Calculated properties

orthorhombic magnesium scandium zirconium nitride MgScZrN₃ (No. 44) was studied in r²SCAN, where its average volume per atom equals 11 A^3/atom.
cubic Li-Sc-Sn compound LiScSn (No. 216) was studied in r²SCAN, where its compression modulus equals 56 GPa.
Within r2SCAN+rVV10, ScCrTaO7 (P21/c) is found to have a calculated band gap of 2.3 eV.
Within r²SCAN, trigonal zinc molybdenum nitride Zn₃Mo₂N₄ (No. 156) is found to have an average volume per atom of 11 A^3/atom.
cubic La-Mg-Al compound La₂MgAl (No. 225) was studied in r²SCAN, where its average volume per atom equals 29 A^3/atom.
Er2Fe14Co3 (R-3m) (transition: Curie) was studied in r2SCAN disordered spins, where its mean-field estimate of the Curie point from a disordered-spin calculation equals 2388 K.
orthorhombic copper nickel iron sulfide CuNiFeS₄ (No. 74) was studied in r2SCAN+rVV10, where its E_form equals -0.4 eV/atom.
Within r²SCAN, ScFeGa3 (Pm-3m) (remark: not an altermagnet) is found to have a current spin polarization P (maximized over direction) of 0.00 %, a largest altermagnetic band splitting of 0.00 eV and a mean altermagnetic band splitting of 0.000 eV.
Within r²SCAN, a (100)-oriented surface of monoclinic Cs-Ag-Bi compound Cs₃Ag₃Bi₂ (No. 12) is found to have an E_surf of 0.1 J/m2.
Within r²SCAN, BaAl2O3(TeO3) (P-1) is found to have a density of 4.20 g cm⁻³, an energy above the lowest-energy combination of other phases of 108 meV per atom and a cohesive energy per atom of 5.45 eV/atom.
Within r²SCAN, orthorhombic Ti₃Co₂NiCuIn (No. 25) is found to have an E_form of -0.3 eV/atom.
Mg2NbN3 (C2/c) was studied in r²SCAN, where its shear modulus G equals 151 GPa and its tensile modulus equals 361 GPa.
Within HSE, KMn2S2 (I4/mmm) is found to have a calculated smallest valence-to-conduction band separation at the same k-point of 1.03 eV.
tetragonal ordered BeTe₀.₅Se₀.₅ (No. 122) was studied in r²SCAN, where its density equals 4.71 g cm⁻³, its energy above the lowest-energy combination of other phases equals 28 meV per atom and its cohesive energy per atom equals 3.77 eV/atom.
orthorhombic lithium iron germanide LiFe₂Ge (No. 59) was studied in r²SCAN, where its average volume per atom equals 12 A^3/atom.
Within r2SCAN+rVV10, tetragonal magnesium zinc beryllium telluride MgZn₂Be₂Te₅ (No. 115) is found to have a density of 5.05 g cm⁻³, an energy above the lowest-energy combination of other phases of 31 meV per atom and a cohesive energy per atom of 3.12 eV/atom.
Within r²SCAN, orthorhombic calcium zinc tin nitride CaZnSnN₂ (No. 61) is found to have a density of 5.71 g cm⁻³, an energy above the lowest-energy combination of other phases of -56 meV per atom and a cohesive energy per atom of 3.85 eV/atom.
orthorhombic perovskite NaSbO₃ was studied in r²SCAN, where its density equals 5.67 g cm⁻³, its energy above the lowest-energy combination of other phases equals 49 meV per atom and its cohesive energy per atom equals 4.17 eV/atom. When NaSbO3 (brizziite, R-3) is measured, the density is 4.95 g/cm³ (calculated from X-ray cell).
monoclinic calcium nickel oxide Ca₄NiO₅ (No. 12) was studied in r2SCAN+U, where its calculated band gap equals 3.7 eV.
A (21-31)-oriented surface of hexagonal iridium boride IrB (No. 187) was studied in r²SCAN, where its E_surf equals 2.1 J/m2.
Within r2SCAN+U+rVV10, VI3 (P42/m) is found to have a compression modulus of 13 GPa.
NaCa6Ni3O12 (C2) was studied in r2SCAN+U, where its net magnetic moment μ equals 0.0 μB per atom.
rutile-like MnC₄N₆ was studied in r²SCAN, where its E_form equals 0.2 eV/atom.
Within r²SCAN, orthorhombic ordered Zr₀.₅Ti₀.₅CrGe (No. 31) is found to have a largest atomic magnetic moment of 2.86 μB, a μ0M of 0.00 T, an abs(P(EF)) of 0.00 % and an energy of the lowest non-ferromagnetic order relative to the ferromagnetic state of -236 meV per magnetic atom.
Within r²SCAN, tetragonal niobium platinum silicide NbPt₃Si (No. 123) is found to have a net magnetic moment μ of 0.0 μB per atom.
tetragonal BeB₂CN₄ (No. 121) was studied in r²SCAN, where its E_form equals -0.9 eV/atom.
Within r²SCAN, cubic copper silicide Cu₈Si (No. 216) is found to have a density of 8.52 g cm⁻³, an energy above the lowest-energy combination of other phases of 20 meV per atom, a cohesive energy per atom of 4.00 eV/atom and a DOS at the Fermi level of 0.23 per eV per atom.
Within r2SCAN+rVV10, monoclinic platinum rhodium selenide PtRh₂Se₅ (No. 15) is found to have a net magnetic moment μ of 0.0 μB per atom.
Si3O4 (P2) was studied in r²SCAN, where its E_form equals -2.5 eV/atom.
monoclinic cesium strontium iron oxide CsSrFe₃O₆ (No. 4) was studied in HSE, where its calculated smallest valence-to-conduction band separation at the same k-point equals 4.23 eV and its density equals 3.97 g cm⁻³.
Within r2SCAN+U, monoclinic titanium tungsten oxide TiW₂O₆ (No. 14) is found to have an E_form of -2.4 eV/atom.
The (001) surface of CsAuGeS4 (P42/mnm) was studied in r²SCAN, where its E_surf equals 0.1 J/m2.